DFT results

compound  case  functional  remark  ¹⁷O quadrupole coupling constant (C_Q) [MHz]  asymmetry ηQ of the quadrupole coupling tensor
InGaZnO4 (amorphous)  O atom (bonded to 2 In, 1 Ga and 1 Zn at 1.89 to 2.36 Å), defect-free, quenched sample 6  DFT-r2SCAN  such values missed their lab check; a learned potential made the glass  3.29  0.85